SrYSi4N7(11-20) surface [P63mc, No. 186], top layer N (out of SiN2), then SiN (out of SiN2) and SrYSi2N3, from the bulk band edges / DFT-HSE06 / ionization energy 6.6 eV